Computed values

At the r2SCAN meta-GGA level, an In atom (bonded to 6 O; 2.74 Å from the defect) at interstitial H (charge +1; as a hydroxyl; nearest metals Ga at 2.4 Å, Zn at 2.6 Å, Ga at 2.6 Å, In at 2.7 Å and In at 2.7 Å) in amorphous InGaZnO4 (cooled at 270 K/ps) (remark: such values missed their lab check, which had only other elements; a learned potential made the glass) shows a quadrupole coupling C_Q of ¹¹⁵In of -148 MHz and a field-gradient asymmetry η of 0.83.

At the HSE06 on r2SCAN geometries level, an In atom (bonded to 5 O and 1 H; to 5 O without the defect; 1.99 Å from the defect) at an O vacancy holding one H (charge -1; as H on metal; the missing O was bonded to 4 In; nearest metals In at 2.2 Å, In at 2.4 Å, In at 2.5 Å, In at 2.6 Å and In at 2.6 Å) in amorphous In-Ga-Zn oxide (In:Ga:Zn = 10:1:1) (remark: such values missed their lab check, which had only other elements; a learned potential made the glass; it may ionize in a larger cell; metals trap two of the electrons, and in HSE06 such forms are almost never as stable as charge +1; the sign means little, as η is near 1) shows a quadrupole coupling C_Q of ¹¹⁵In of -165 MHz.

According to r2SCAN with semicore states, an In atom (bonded to 5 O at 2.09 to 2.21 Å) in amorphous In-Ga-Zn-O (In:Ga:Zn = 2:2:1) (melt-quench model no. 2, without defects) (remark: such values missed their lab check, which had only other elements; a learned potential made the glass) has a quadrupole coupling C_Q of ¹¹⁵In of -181 MHz.

According to HSE06 on r2SCAN geometries, an In atom (bonded to 7 O; 3.93 Å from the defect) at an O vacancy (charge +2; the missing O was bonded to 1 In and 3 Zn; nearest metals Zn at 2.0 Å, In at 2.3 Å, Zn at 2.4 Å, Zn at 2.5 Å and In at 3.6 Å) in amorphous In-Ga-Zn-O (In:Ga:Zn = 5:1:6) (remark: such values missed their lab check, which had only other elements; a learned potential made the glass) has a quadrupole coupling C_Q of ¹¹⁵In of 223 MHz.

According to r2SCAN meta-GGA, an In atom (bonded to 5 O; to 6 O without the defect; 3.03 Å from the defect) at an O vacancy (charge +2; the missing O was bonded to 4 In; nearest metals In at 1.9 Å, In at 2.3 Å, In at 2.6 Å, In at 2.8 Å and In at 3.0 Å) in amorphous-phase In2O3 (remark: such values missed their lab check, which had only other elements; a learned potential made the glass) has a quadrupole coupling C_Q of ¹¹⁵In of 190 MHz and a field-gradient asymmetry η of 0.63.

According to r2SCAN meta-GGA, an In atom (bonded to 5 O; to 6 O without the defect; 2.56 Å from the defect) at an O vacancy (charge 0; the missing O was bonded to 4 In; nearest metals In at 1.9 Å, In at 2.0 Å, In at 2.6 Å, In at 2.6 Å and In at 3.6 Å) in amorphous In-Ga-Zn-O (In:Ga:Zn = 3:1:1) (remark: such values missed their lab check, which had only other elements; a learned potential made the glass) has a quadrupole coupling C_Q of ¹¹⁵In of 227 MHz and a field-gradient asymmetry η of 0.39.

According to LAK on r2SCAN geometries, an In atom (bonded to 6 O; 2.66 Å from the defect) at interstitial H (charge -1; as H on metal; nearest metals Ga at 1.7 Å, Ga at 1.8 Å, In at 2.7 Å, Zn at 3.0 Å and Ga at 3.3 Å) in amorphous In-Ga-Zn oxide (In:Ga:Zn = 2:1:2) (remark: such values missed their lab check, which had only other elements; a learned potential made the glass; usually not the lowest form at this charge) has a quadrupole coupling C_Q of ¹¹⁵In of 170 MHz.

At the r2SCAN meta-GGA level, an In atom (neighbours O at 2.19, 2.21, 2.21, 2.22 and 2.23 Å; H at 1.78 Å; nearest metal In at 3.11 Å; 1.78 Å from the defect) at an O vacancy holding one H (charge -1; as H on metal; the missing O was bonded to 3 In and 1 Ga; nearest metals Ga at 1.3 Å, In at 1.7 Å, In at 2.6 Å, In at 2.6 Å and In at 3.7 Å) in a-In-Ga-O (cation ratio In:Ga = 3:1) (remark: such values missed their lab check, which had only other elements; a learned potential made the glass; metals trap two of the electrons, and in HSE06 such forms are almost never as stable as charge +1) shows a quadrupole coupling C_Q of ¹¹⁵In of -266 MHz and a field-gradient asymmetry η of 0.34.

According to r2SCAN meta-GGA, an In atom (bonded to 5 O at 2.02 to 2.23 Å) in amorphous In-Ga-Zn-O (In:Ga:Zn = 2:1:1) (melt-quench model no. 6, without defects) (remark: such values missed their lab check, which had only other elements; a learned potential made the glass) has a quadrupole coupling C_Q of ¹¹⁵In of 272 MHz and a field-gradient asymmetry η of 0.65.

According to LAK on r2SCAN geometries, an In atom (bonded to 5 O; 3.89 Å from the defect) at an O vacancy holding one H (charge +1; as H on metal; the missing O was bonded to 1 In and 3 Zn; nearest metals Zn at 1.9 Å, Zn at 2.0 Å, Zn at 2.2 Å, In at 2.4 Å and Zn at 3.0 Å) in a-In-Zn-O (cation ratio In:Zn = 1:1) (remark: such values missed their lab check, which had only other elements; a learned potential made the glass) has a quadrupole coupling C_Q of ¹¹⁵In of 164 MHz.

At the HSE06 on r2SCAN geometries level, an In atom (bonded to 6 O; 3.45 Å from the defect) at an O vacancy holding two H (charge 0; as two H on metals; the missing O was bonded to 1 In and 3 Zn; nearest metals Zn at 2.1 Å, Zn at 2.1 Å, Zn at 2.3 Å, In at 2.3 Å and Zn at 3.2 Å) in a-In-Zn-O (cation ratio In:Zn = 1:3) (remark: such values missed their lab check, which had only other elements; a learned potential made the glass) shows a quadrupole coupling C_Q of ¹¹⁵In of -147 MHz.

At the LAK on r2SCAN geometries level, an In atom (bonded to 6 O; 3.86 Å from the defect) at an O vacancy holding one H (charge +1; as H on metal; the missing O was bonded to 2 In and 1 Ga; nearest metals In at 1.9 Å, In at 2.1 Å, Ga at 2.6 Å, Ga at 3.1 Å and Ga at 3.3 Å) in a-In-Ga-O (cation ratio In:Ga = 2:1) (remark: such values missed their lab check, which had only other elements; a learned potential made the glass; the sign means little, as η is near 1) shows a quadrupole coupling C_Q of ¹¹⁵In of -78 MHz.

At the r2SCAN with semicore states level, an In atom (bonded to 5 O at 2.03 to 2.49 Å) in amorphous In-Ga-Zn-O (In:Ga:Zn = 3:1:2) (melt-quench model no. 3, without defects) (remark: such values missed their lab check, which had only other elements; a learned potential made the glass) shows a quadrupole coupling C_Q of ¹¹⁵In of 225 MHz.

At the LAK on r2SCAN geometries level, an In atom (bonded to 4 O; 3.52 Å from the defect) at an O vacancy (charge 0; the missing O was bonded to 1 In, 1 Ga and 1 Zn; nearest metals Ga at 1.4 Å, In at 1.8 Å, Zn at 2.5 Å, In at 3.5 Å and In at 3.5 Å) in amorphous In-Ga-Zn oxide (In:Ga:Zn = 1:1:4) (remark: such values missed their lab check, which had only other elements; a learned potential made the glass) shows a quadrupole coupling C_Q of ¹¹⁵In of 276 MHz.

At the LAK on r2SCAN geometries level, an In atom (bonded to 5 O and 1 H; to 6 O without the defect; 1.92 Å from the defect) at an O vacancy holding one H (charge +1; as H on metal; the missing O was bonded to 2 In and 1 Ga; nearest metals Ga at 1.6 Å, In at 2.1 Å, In at 2.9 Å, In at 3.1 Å and Ga at 3.2 Å) in amorphous In-Ga-Zn-O (In:Ga:Zn = 4:2:3) (remark: such values missed their lab check, which had only other elements; a learned potential made the glass) shows a quadrupole coupling C_Q of ¹¹⁵In of -258 MHz.

According to HSE06 on r2SCAN geometries, an In atom (bonded to 6 O; 2.79 Å from the defect) at interstitial H (charge +1; as a hydroxyl; nearest metals Zn at 2.6 Å, In at 2.8 Å, Zn at 2.8 Å, In at 2.9 Å and Ga at 3.0 Å) in amorphous In-Ga-Zn-O (In:Ga:Zn = 5:1:3) (remark: such values missed their lab check, which had only other elements; a learned potential made the glass; includes a lasting rearrangement of the glass) has a quadrupole coupling C_Q of ¹¹⁵In of 264 MHz.